First-principles data

| Crystal | Space group | Method | Remark | Heat of formation [eV/atom] |
|---|---|---|---|---|
| Al3P2As | Imm2 | GGA-PBEsol | - | -0.53 |
| LaHgHfBi3 | P21/m | HSE06 | - | -0.50 |
| Ca3La2 | R-3m | HSE06 | - | 0.01 |
| LaGaAl | Amm2 | PET-OMat-S (machine-learned potential) | - | -0.60 |
| Ta2RuAlN2 | P4/nmm | PET-MAD-S 1.6 (machine-learned potential) | - | -0.74 |
| LaPd5Al2 | I4/mmm | SCAN | doubtful: it includes the strain energy of another functional's geometry | -0.99 |
| Ti5Co | P4/mmm | AM05 | - | -0.13 |
| ZrTiNbAu | P4mm | r²SCAN | - | -0.28 |
| La3ZnIn2 | P4/mmm | LDA | - | -0.46 |
| Rb2CsNbO4 | I-42m | GGA-PBEsol | - | -2.18 |
| Hf3Se2 | I4/mmm | vdW-DF2 | - | -0.83 |
| Ca2AuAl7 | P4mm | SG4 | - | -0.33 |